We ran r2SCAN+rVV10 on the band of the twist of NH2 bonded to two Hf (one mode per cell) at the reacting site after the step N-H* + MoO2Cl2 → N-MoO2Cl* + HCl on m-HfO2(001), aminated, with bridging NH2 and bridging OH densities of 3.8 and 3.8 per nm² respectively (A_cell = 1.1 nm²) (remark: the product may have lower forms) and found that its share of the named motion in the band is 75 %. We ran r2SCAN+rVV10 on the band of the bend of OH bonded to Si (mixed with the motion of the slab's own bonds; Si-O stretch of OH bonded to Si; 2 modes per cell) at the reacting site before the step O-HfCl3* + H2O2 → O-HfCl2(OOH)* + HCl (earlier: HfCl4 binds at O-H and loses Cl as HCl) on alpha-cristobalite SiO2 (101) surface carrying 4.9 × 10¹⁴ single silanols/cm² (A_cell = 1.6 nm²) (remark: less sure, as it couples to atoms that were held) and found that its share of the named motion in the band is 65 %.